DFT results

glassy Ga2O3, Ga atom (neighbours O at 1.89, 1.91, 2.05 and 2.13 Å; nearest metal Ga at 3.10 Å; 1.77 Å from the defect) with the most spin in its sphere at an O vacancy (charge +1; the missing O was bonded to 3 Ga; nearest metals Ga at 1.8 Å, Ga at 1.9 Å, Ga at 2.6 Å, Ga at 3.1 Å and Ga at 3.5 Å) | LAK on r2SCAN geometries (remark: not checked against measurements; a learned potential made the glass; the isotropic part lacks core polarization; this form is never the stable one in HSE06) | Fermi contact term of the ⁶⁹Ga nucleus: 2650 MHz | ⁶⁹Ga hyperfine tensor eigenvalue closest to zero: 2588 MHz | intermediate-magnitude principal component of the gallium-69 hyperfine interaction: 2593 MHz | largest-magnitude principal value of the ⁶⁹Ga hyperfine tensor: 2770 MHz
amorphous InGaZnO4 of low density (5.53 g/cm³), Ga atom (neighbours O at 1.80, 1.81 and 1.82 Å; nearest metal Zn at 2.96 Å; 1.92 Å from the defect) at an O vacancy (charge +1; the missing O was bonded to 2 In, 1 Ga and 1 Zn; nearest metals Zn at 1.7 Å, Ga at 1.9 Å, In at 2.3 Å, In at 2.7 Å and Zn at 3.8 Å) | r2SCAN meta-GGA (remark: not checked against measurements; a learned potential made the glass; this method's Ga and In couplings were 30 to 70% too small in two measured radicals; the isotropic part lacks core polarization; this form is never the stable one in HSE06) | Fermi contact term of the ⁶⁹Ga nucleus: 159 MHz | ⁶⁹Ga hyperfine tensor eigenvalue closest to zero: 131 MHz | intermediate-magnitude principal component of the gallium-69 hyperfine interaction: 132 MHz | largest-magnitude principal value of the ⁶⁹Ga hyperfine tensor: 214 MHz
amorphous Ga-Zn mixed oxide with a molar Ga-to-Zn ratio of 5:1, Ga atom (neighbours O at 1.84, 1.88 and 1.89 Å; nearest metal Ga at 3.17 Å; 1.64 Å from the defect) with the most spin in its sphere at an O vacancy (charge +1; the missing O was bonded to 3 Ga; nearest metals Ga at 1.6 Å, Ga at 2.3 Å, Ga at 2.5 Å, Ga at 2.9 Å and Ga at 3.3 Å) | LAK on r2SCAN geometries (remark: not checked against measurements; a learned potential made the glass; it may ionize in a larger cell; the isotropic part lacks core polarization; this form is never the stable one in HSE06) | Fermi contact term of the ⁶⁹Ga nucleus: 3079 MHz | ⁶⁹Ga hyperfine tensor eigenvalue closest to zero: 3000 MHz | intermediate-magnitude principal component of the gallium-69 hyperfine interaction: 3001 MHz | largest-magnitude principal value of the ⁶⁹Ga hyperfine tensor: 3236 MHz
amorphous mixed oxide of indium, gallium and zinc in the atomic proportions 1:3:6, Ga atom (neighbours O at 1.84, 1.85 and 1.93 Å; nearest metal Zn at 2.99 Å; 1.85 Å from the defect) with the most spin in its sphere at an O vacancy (charge +1; the missing O was bonded to 2 Ga and 2 Zn; nearest metals Ga at 1.8 Å, Zn at 1.9 Å, Ga at 2.4 Å, Zn at 2.4 Å and Ga at 3.5 Å) | HSE06 on r2SCAN geometries (remark: not checked against measurements; a learned potential made the glass; this method's Ga and In couplings were 30 to 70% too small in two measured radicals; the isotropic part lacks core polarization; this form is never the stable one in HSE06) | Fermi contact term of the ⁶⁹Ga nucleus: 2562 MHz | ⁶⁹Ga hyperfine tensor eigenvalue closest to zero: 2486 MHz | intermediate-magnitude principal component of the gallium-69 hyperfine interaction: 2487 MHz | largest-magnitude principal value of the ⁶⁹Ga hyperfine tensor: 2714 MHz